Calculated properties

Calculations on the Al vacancy on the Al-terminated C15-Al2Lu(111) surface (ideal surface with the energetically preferred termination) with DFT-PBEsol (remark: the same calculation in r2SCAN missed its lab check on pure metals' adatoms) yield an activation energy for migration of 0.66 eV and a ΔE_f + ΔE_m for diffusive transport, stoichiometric crystal at 300 °C of 1.66 eV.
Calculations on the N_O defect in melt-quenched amorphous InGaZnO4 (quench rate: 270 K/ps) (O site originally coordinated by two Ga at 1.90 and 2.04 Å and two In at 2.12 and 2.30 Å) with DFT-r2SCAN (remark: a learned potential made the glass; not checked against measurements, and a related check on crystals missed; the RPA puts such levels lower in energy; one site in one model) yield a trap depth E_c − E_t (1+/1-) of 0.44 eV.